Calculated properties

crystal & space group & case & method & remark & theoretical largest E$_g$ near the Fermi energy [eV] & theoretical gap between the highest occupied and lowest unoccupied levels [eV] \\
\hline
monoclinic lanthanum iron aluminum oxide La$_2$FeAlO$_6$ & C2/m & Fe-site Cd (Cd$_\text{Fe}$), 1 in 4 & r²SCAN+rVV10 & not the ground state & 0.565 & 0.565 \\
cubic ordered Mg$_{0.75}$Zn$_{0.25}$O & P$\bar{4}$3m & - & r²SCAN & - & 3.369 & 3.369 \\